Computed values

At the HSE06 on r2SCAN geometries level, a Zn atom (bonded to 4 O at 1.94 to 2.07 Å) in amorphous InGaZnO4 (defect-free, quenched sample 5) (remark: such values missed their lab check; a learned potential made the glass) shows a quadrupole coupling C_Q of ⁶⁷Zn of 19.5 MHz.